Calculated properties

- GeO<sub>2</sub>/Ge(001), O atom (bonded to 2 Ge at 1.74 to 1.80 Å with an angle of 167°; 1.8 Å from the defect's centre; 0.5 Å into the Ge from the interface) at a Ge dangling bond (backed by two Ge and one O) (charge -1; 0.3 Å into the Ge from the interface) in a stack: PBEsol ΔSCF on HSE06 geometries (remark: atoms' shifts narrowly missed their lab check; one small model of the interface; includes this model's interface dipole) core-level O 1s binding-energy shift (relative to the mean line inside the amorphous GeO2 without the defect) -1.92 eV, initial-state part of the O 1s shift (relative to the mean line inside the amorphous GeO2 without the defect) -0.81 eV, final-state (screening) part of the O 1s shift (relative to the mean line inside the amorphous GeO2 without the defect) -1.11 eV
- monoclinic Al<sub>7</sub>BN<sub>8</sub> in Cm, Ti<sub>i</sub> center, an ordered alloy: r2SCAN with HSE06 band edges (remark: a lower state may be missing; less sure for a partly filled d or f shell; a charge may not be stable; the host's gap may be too narrow) transition level above valence band (0/-1) 3.70 eV, transition level below conduction band (0/-1) 1.39 eV, transition level above valence band (-1/-2) 3.75 eV, transition level below conduction band (-1/-2) 1.33 eV
- gaseous SeO2(OH), name: hydroxodioxoselenium: G0W0@ωB97X-D3(BJ)//ωB97X-D3(BJ) (remark: not checked against measurements) binding energy of occupied level 7 (counted from the highest, with levels of like energy grouped) 13.8 eV, binding energy of occupied level 8 (counted from the highest, with levels of like energy grouped) 14.8 eV, binding energy of occupied level 9 (counted from the highest, with levels of like energy grouped) 15.5 eV, binding energy of occupied level 10 (counted from the highest, with levels of like energy grouped) 15.7 eV, binding energy of occupied level 11 (counted from the highest, with levels of like energy grouped) 16.1 eV, binding energy of occupied level 12 (counted from the highest, with levels of like energy grouped) 16.2 eV
- Ag at the coincidence interface of Cu(111) with O-terminated α-Al2O3(0001), one solute atom per 0.72 nm², matched at 13:4 surface cells, rotated by 13.9°, Al2O3 strained by -4.2% and -4.2%: PBEsol (remark: the same calculation in r2SCAN missed its lab check; an idealized interface, with no sites tried inside the Al2O3; the conductor would break within itself first; the fracture surfaces are metastable; the bare oxygen-rich face may have a lower form) Rice-Wang change in the work of separation per solute atom (negative if embrittling) (solute on the Cu fracture surface) -0.83 eV
- TiN(001)/amorphous Al<sub>2</sub>O<sub>3</sub>/TiN(001), O atom (bonded to 3 Al at 1.77 to 1.88 Å; 2.4 Å from the defect's centre; 3.7 Å into the amorphous Al2O3 from the electrode's outer plane) at an O vacancy (2.2 Å into the amorphous Al2O3 from the electrode's outer plane) in a stack: r2SCAN ΔSCF (remark: atoms' shifts narrowly missed their lab check; one small model of the interface; the stack has a lower, rebuilt form; the shift's zero is unsure by a few tenths of an eV) core-level O 1s binding-energy shift (relative to the mean line 3 to 5.5 Å from the metal in the amorphous Al2O3 without the defect) -0.05 eV
- alpha-GaN, (As<sub>N</sub> + Ca<sub>Ga</sub>) complex, charge 0, spin 1/2, about C3v symmetry, nucleus: N with 4 Ga at 1.94 to 1.97 Å, 3.18 Å from the atom with the most spin, mean of 3 alike: r2SCAN on HSE06 geometries quadrupole coupling eQVzz/h of ¹⁴N 0.50 MHz, net spin on the atom (in its Voronoi cell) 0.063 electrons
- clean anatase TiO<sub>2</sub>(101), band of the Mo-O stretch of O bonded to Mo and two Ti (one mode per cell) at the reacting site before the step MoO2Cl* → MoO2* + Cl* (earlier: MoO2Cl2 dissociates at its bond to Cl), 1.2 nm² cell: rev-vdW-DF2 (remark: not checked against measurements) infrared intensity (per cell, field normal to the surface) 60 km/mol
- the reaction CH3CH(CH3)NCHCNC(CH3)CH3* → CH3CH(CH2)NCHCNC(CH3)CH3* + H* on Co/Si-terminated CoSi2(110): rev-vdW-DF2 (remark: this method missed its lab check) activation barrier from the adsorbed reactant 0.90 eV